Computed values

Hf₂TaS₂Se₄ (P3m1), Ta_Hf⁰ center (next to 3 S and 3 Se), cell size N_atoms = 36 by r²SCAN+D3(BJ) → density of states N(E) averaged over approximately EF ± 0.4 eV 0.339 states/eV per atom
Fe₂Al₃Si (Fd3̄m), Co_Si center, sublattice concentration 1/4 by AM05 → density of states N(E) averaged over approximately EF ± 0.4 eV 0.786 states/eV per atom, near-EF spin polarization -17.54 %, total magnetic moment per cell 3.378 Bohr magnetons, maximum local spin moment 1.193 Bohr magnetons